First-principles data

Q: What does DFT-HSE06 give for interstitial H near the interface of orthorhombic HfO2(100) on amorphous SiO2 (1.5 Å into the amorphous SiO2 from interface 2, bonded to 1 O at charge +1, bonded to 1 Hf + 1 Si at charge -1) (remark: one site in one model; one charge is only metastable; the H stays a proton, with its electrons on the stack's own atoms; this method missed its lab check; includes rebonding)?
A: The optical (0 → +1) transition level above the o-HfO2 VBM is 1.71 eV, the energy gained by relaxing the defect in charge state +1 from the geometry of charge state 0 is 4.51 eV and the mass-weighted distortion ΔQ (+1/0) is 7.3 amu^½ Å.